compound; space group; theory; r²SCAN linear thermal expansion coefficient αc at room temperature [ppm/°C]
hexagonal Sc2GeN; P63/mmc; r²SCAN+rVV10, quasi-harmonic to first order; 5.5
Y2GeP; Cmcm; r²SCAN, quasi-harmonic to first order; 16.7
orthorhombic WOsBe; Ima2; r²SCAN, quasi-harmonic to first order; 5.4
trigonal SrBi2O6; P-31m; r²SCAN, quasi-harmonic to first order; 11.3
NaNbO2; P63/mmc; r²SCAN+rVV10, quasi-harmonic to first order; 13.6